Calculated properties

With r²SCAN+rVV10, we obtain for a freestanding AlN thin film with (0001) orientation and 6 cation layers derived from the wurtzite structure (P63mc) (OH⁻/H⁺ adsorbed on the positive/negative polar surface, 1 of each per 2×2 supercell of area 33 Å²) (remark: not checked against measurements; includes the effect of the field from its faces' net charge; it may have no barrier to the lower form; only metastable) a half the slab's total excess 2D stress along the 6.20 Å lattice vector (tensile positive) of -6.64 N/m, an excess in-plane normal force per unit width per face perpendicular to the 6.20 Å cell edge (positive in tension) of -6.62 N/m and an excess shear stress per face along the 6.20 Å cell edge (absolute value) of 0.00 N/m.